Calculated properties

Mn5HgS2Te4 (P3m1); hybrid DFT (HSE06) (remark: not the ground state); calculated energy band gap 0.9 eV
As2 Ba1 Hf2 (I4/mmm); DFT (PBEsol); calculated energy band gap 0.0 eV
Cs2 H9 Mg3 Rb1 (R-3m), -2% [11-20] uniaxial strain; hybrid DFT (HSE06); calculated energy band gap 3.8 eV
RbAlSe2 (R-3m); LC-ωPBE; calculated energy band gap 7.5 eV